DFT results

Within DFT (PBEsol), Ge-site O (O(Ge)) in zinc-blende SiGe (substitution level 1/16) is found to have a calculated energy of the lowest unoccupied state relative to the highest occupied state of 0.131 eV.
O-site N (N(O)) in PdCu2O4 (space group C2/c) (substitution level 1/16) was studied in DFT (PBEsol), where its calculated energy of the lowest unoccupied state relative to the highest occupied state equals 0.000 eV.
Within PBE+D3(BJ), O-site N (N(O)) (site 6 of 6) in Sn7ZnO8 (space group Pmm2) (12.5% N-doped) is found to have a calculated energy of the lowest unoccupied state relative to the highest occupied state of 0.000 eV.
Within vdW-DF-cx, Zn substituting for Mn in NaMnO2 (space group P2/c) (1 in 8) is found to have a calculated energy of the lowest unoccupied state relative to the highest occupied state of 0.158 eV.
B substituting for S in Bi3Te2S (space group P-3m1) (16.7% B) was studied in revPBE+D3(BJ), where its calculated energy of the lowest unoccupied state relative to the highest occupied state equals 0.000 eV.
Within DFT (PBE), a neutral Li-site vacancy (V(Li)) (4-fold site) in Li4ZnCd3As4 (space group P-43m) (24 atoms/cell) is found to have a calculated energy of the lowest unoccupied state relative to the highest occupied state of 0.000 eV.
Within GFN1-xTB (tight binding), a neutral W-site vacancy (V(W)) in WMoS4 (space group P-6m2) (24-atom simulation cell, +2% equibiaxial strain parallel to (0001)) is found to have a calculated energy of the lowest unoccupied state relative to the highest occupied state of 0.110 eV.
Within vdW-DF-C09, a neutral Se vacancy (site 2 of 4) in WMoS2Se2 (space group P3m1) (36-atom cell) is found to have a calculated energy of the lowest unoccupied state relative to the highest occupied state of 0.157 eV.
Br-site Se (Se(Br)) in vacancy-ordered double perovskite K2PtBr6 (substitution level 1/24) was studied in DFT (PBE), where its calculated energy of the lowest unoccupied state relative to the highest occupied state equals 0.000 eV.
Within PBE+D3(BJ), Si substituting for P in Cd2PI (space group R3m) (1 in 7) (remark: doubtful: the moment doesn't fit the electron count, so bands are partly filled on this k-mesh) is found to have a calculated energy of the lowest unoccupied state relative to the highest occupied state of 0.000 eV.
A neutral W-site vacancy (V(W)) in WMoS2Te2 (space group P-6m2) (-1.6% biaxial epitaxial strain on (0001) (ordered-phase indexing), 24-atom simulation cell) was studied in DFT (PBE), where its calculated energy of the lowest unoccupied state relative to the highest occupied state equals 0.000 eV.
Bi-site Ge (Ge(Bi)) (site 2 of 3) in Bi3SbTe6 (space group R3m) (substitution level 1/12) was studied in rVV10, where its calculated energy of the lowest unoccupied state relative to the highest occupied state equals 0.000 eV.